With PBEsol, we obtain for GeS2Se2Sn [C2] a mean separation ⟨d⟩ between sulfur and its 2 closest neighbors of 2.334 Å and a mean separation ⟨d⟩ between selenium and its 2 closest neighbors of 2.455 Å.